bare W(110), reaction [C4H10O3P]H* + Hf(NEtMe)4 → [C4H10O3P]Hf(NEtMe)3* + HNEtMe (Hf(NEtMe)4 = tetrakis(ethylmethylamido)hafnium) at a full inhibitor layer of butylphosphonic acid (bound by BuPO3H2 → PC4H10O3* + ½ H2; 5.4 per nm²), 1.48 nm² cell
functional: optB88-vdW//r2SCAN+rVV10
remark: not checked against measurements; from a constrained structure, not a true saddle
transition-state energy (relative to the separated reactants): 5.13 eV
activation barrier (from the adsorbed state): 6.12 eV

amorphous SiO₂ with 4.1×10¹⁴ OH/cm², reaction [C4H12NSi]* + Ru(PhEt)(Et-chd) → [C4H12NSi]Ru(PhEt)* + Et-chd (Ru(PhEt)(Et-chd) = (1-ethyl-1,4-cyclohexadiene)(ethylbenzene)ruthenium) at a full inhibitor layer of bis(dimethylamino)dimethylsilane (bound by SiMe2(NMe2)2 + H* → SiC4H12N* + C2H7N; 2.1 per nm²), 1.45 nm² cell
functional: HSE06-D3(BJ)//r2SCAN+rVV10
remark: not checked against measurements; a spectator ligand has slipped on or left its metal; from a constrained structure, not a true saddle; one patch of a glass that a learned potential made; the slab has a lower form; the true top may be higher
transition-state energy (relative to the separated reactants): 2.64 eV
activation barrier (from the adsorbed state): 3.57 eV

porous organosilicate glass (SiCOH) with two methyl groups to three Si (modelled as Si27C18O45H54), reaction Si-CH3 + HF → Si-F + CH4 of one molecule with one Si-CH3 bond, at one 1.84 Å bond picked as typical, with the attacked Si bonded to 3 O and 1 C, and the leaving C to 3 H and 1 Si at angles of 110°, 111° and 112° to the bond
functional: PBE0-D3(BJ) on r2SCAN+rVV10 geometries
remark: barely checked against measurements; the glass is a bond-switching model; probably about 0.2 eV too low, to judge by coupled cluster on molecules
transition-state energy (relative to the free gas and the empty glass): 1.60 eV
activation barrier (from the molecule's lowest state beside the bond): 2.06 eV

amorphous HfO₂ with 6.7×10¹⁴ OH/cm², reaction [C6H6N]* + MoCl5 → Cl* + [C6H6N]MoCl4 at a full inhibitor layer of aniline (bound by aniline + OH* → C6H6N* + H2O; 4.2 per nm²), less one molecule per cell,, 1.19 nm² cell
functional: HSE06-D3(BJ)//r2SCAN+rVV10
remark: not checked against measurements; one patch of a glass that a learned potential made
transition-state energy (relative to the separated reactants): -1.14 eV
activation barrier (from the adsorbed state): 0.84 eV
reaction energy (from the separated reactants to the separated products): -0.85 eV

Mo(110) (clean surface), reaction acetone → C3H5O* + H* (by C-H scission), 1.12 nm² cell
functional: r2SCAN+rVV10
remark: this method missed its lab check on barriers
transition-state energy (relative to the separated reactants): -1.74 eV

amorphous Si3N4 with 4.3 NH2 and 4.3 NH per nm², reaction N-H* + Hf(NMe2)4 → N-Hf(NMe2)3* + HNMe2 (Hf(NMe2)4 = tetrakis(dimethylamido)hafnium) at a full inhibitor layer of 2,2,6,6-tetramethyl-3,5-heptanedione (enol) (bound by Hthd + NH2* → C11H19O2* + NH3; 1.7 per nm²), less one molecule per cell,, 1.16 nm² cell
functional: ωB97M-V//r2SCAN+rVV10
remark: not checked against measurements; its edge-sharing tetrahedra may be unusually reactive; one patch of a glass that a learned potential made; the reference layer relaxed to a lower form; the slab has a lower form
transition-state energy (relative to the separated reactants): -0.14 eV
activation barrier (from the adsorbed state): 1.04 eV
shift of the transition-state energy by the inhibitor (inhibited less uninhibited surface, each at its best site): 0.85 eV
reaction energy (from the separated reactants to the adsorbed products): -1.19 eV
reaction energy (from the separated reactants to the separated products): -0.58 eV

monoclinic ZrO₂(-111), hydroxylated (4.5 bridging OH per nm²), reaction O-H* + Hf(NMe2)4 → O-Hf(NMe2)3* + HNMe2 (Hf(NMe2)4 = tetrakis(dimethylamido)hafnium) at a full inhibitor layer of aniline (bound by aniline + OH* → C6H6N* + H2O; 2.3 per nm²), less one molecule per cell,, 1.33 nm² cell
functional: rev-vdW-DF2//r2SCAN+rVV10
remark: not checked against measurements; other bonds change too
transition-state energy (relative to the separated reactants): -1.55 eV
shift of the transition-state energy by the inhibitor (inhibited less uninhibited surface, each at its best site): 0.33 eV
reaction energy (from the separated reactants to the adsorbed products): -1.58 eV
reaction energy (from the separated reactants to the separated products): -1.91 eV

bare Ru(0001), reaction Ru(dmpd)2 → C14H21Ru* + H* (by C-H scission; Ru(dmpd)2 = bis(2,4-dimethylpentadienyl)ruthenium) at a full inhibitor layer of butanethiol (bound by BuSH → C4H9S* + ½ H2; 5.7 per nm²), less one molecule per cell,, 1.57 nm² cell
functional: r2SCAN+rVV10
remark: not checked against measurements; an unconfirmed saddle
transition-state energy (relative to the separated reactants): 2.60 eV
activation barrier (from the adsorbed state): 3.28 eV
shift of the transition-state energy by the inhibitor (inhibited less uninhibited surface, each at its best site): 6.26 eV

amorphous Al₂O₃ with 7.2×10¹⁴ OH/cm², reaction O-H* + AlMe3 → O-AlMe2* + CH4 (AlMe3 = trimethylaluminium) at a full inhibitor layer of acetic acid (bound by AcOH + OH* → C2H3O2* + H2O; 5.4 per nm²), less one molecule per cell,, 1.11 nm² cell
functional: rev-vdW-DF2//r2SCAN+rVV10
remark: not checked against measurements; an unconfirmed saddle; one patch of a glass that a learned potential made; the reference layer relaxed to a lower form; the slab has a lower form
transition-state energy (relative to the separated reactants): -0.27 eV
activation barrier (from the adsorbed state): 0.98 eV
shift of the transition-state energy by the inhibitor (inhibited less uninhibited surface, each at its best site): 1.04 eV

Co(0001) (clean surface), reaction [C6H5N]H* + HfCl4 → [C6H5N]HfCl3* + HCl at a full inhibitor layer of aniline (bound by aniline → C6H6N* + ½ H2; 2.0 per nm²), 1.47 nm² cell
functional: optB88-vdW//r2SCAN+rVV10
remark: not checked against measurements; from a constrained structure, not a true saddle; the true top may be higher
transition-state energy (relative to the separated reactants): -0.70 eV
activation barrier (from the adsorbed state): 1.24 eV

a-SiCN:H with 39 at.% H (modeled as Si₃₆N₂₂C₂₈H₅₄), reaction Si-C + H2 → Si-H + H-C of one molecule with one Si-C bond, at one 1.89 Å bond picked for a low product, with the attacked Si bonded to 1 H, 1 N and 2 C, and the leaving C to 1 H and 3 Si at angles of 90°, 110° and 146° to the bond
functional: rev-vdW-DF2 on r2SCAN+rVV10 geometries
remark: barely checked against measurements; the glass is a bond-switching model; probably about 0.2 eV too low, to judge by coupled cluster on molecules
transition-state energy (relative to the free gas and the empty glass): 2.20 eV
activation barrier (from the molecule's lowest state beside the bond): 2.33 eV

pristine TiN(100), reaction RuCp2 → C10H9Ru* + H* (by C-H scission, on the surface's metal atoms; RuCp2 = bis(cyclopentadienyl)ruthenium) at a full inhibitor layer of butylphosphonic acid (bound by BuPO3H2 → PC4H10O3* + ½ H2; 5.6 per nm²), less one molecule per cell,, 1.78 nm² cell
functional: rev-vdW-DF2//r2SCAN+rVV10
remark: not checked against measurements; from a constrained structure, not a true saddle
transition-state energy (relative to the separated reactants): 5.17 eV
activation barrier (from the adsorbed state): 5.71 eV
shift of the transition-state energy by the inhibitor (inhibited less uninhibited surface, each at its best site): 4.33 eV

Cu(111) (clean surface), reaction Hf(NMe2)4 → C8H23HfN4* + H* (by C-H scission; Hf(NMe2)4 = tetrakis(dimethylamido)hafnium) at a full inhibitor layer of 1,3-dimethylimidazol-2-ylidene (bound by IMe → C5H7N2* + ½ H2; 3.4 per nm²), 1.48 nm² cell
functional: r2SCAN+rVV10
remark: not checked against measurements; its electronic state is in doubt; the inhibitors move aside, over an unknown barrier
transition-state energy (relative to the separated reactants): 1.04 eV
activation barrier (from the adsorbed state): 1.81 eV

disordered RuO2 layer on Ru(0001), with 3.8 OH per nm² (a model of ruthenium's native oxide), reaction BuPO3H2 → O2P(OH)Bu* + H* (by O-H scission; BuPO3H2 = butylphosphonic acid), 1.57 nm² cell
functional: r2SCAN+rVV10
remark: this method missed its lab check on barriers; a lower path may exist; a structure isn't fully relaxed; one patch of a glass that a learned potential made
transition-state energy (relative to the separated reactants): -1.94 eV

a-SiOCN (11 at.% H, Si₄₀O₄₀N₁₈C₁₀H₁₄ supercell), reaction Si-N + NH3 → Si-NH2 + H-N of one molecule with one Si-N bond, at one 1.75 Å bond picked for a low transition state and for a low product, with the attacked Si bonded to 2 O and 2 N, and the leaving N to 3 Si at angles of 125° and 126° to the bond
functional: r2SCAN+rVV10
remark: barely checked against measurements; the glass is a bond-switching model; probably about 0.2 eV too low, to judge by coupled cluster on molecules
transition-state energy (relative to the free gas and the empty glass): 0.43 eV
activation barrier (from the molecule's lowest state beside the bond): 1.09 eV

amorphous MoO3 with 4.1 OH per nm² (a model of molybdenum's native oxide), reaction O-[C3H9Si]* + MoO2Cl2 → O-MoOCl2(O[C3H9Si])* at a full inhibitor layer of (dimethylamino)trimethylsilane (bound by SiMe3(NMe2) + H* → SiC3H9* + C2H7N; 2.7 per nm²), less one molecule per cell,, 1.46 nm² cell
functional: HSE06-D3(BJ)//r2SCAN+rVV10
remark: not checked against measurements; from a constrained structure, not a true saddle; one patch of a glass that a learned potential made
transition-state energy (relative to the separated reactants): 1.51 eV
activation barrier (from the adsorbed state): 2.51 eV